## SiH4 adsorbed on Ir(111) precovered with 1.9 hfac per nm², 1.61 nm² cell, hfac: hexafluoroacetylacetonate
r2SCAN+rVV10//rev-vdW-DF2 results
remark: the same calculation in rev-vdW-DF2 missed its lab check on clean surfaces; it may split as it lands
adsorption energy (negative if bound): -0.31 eV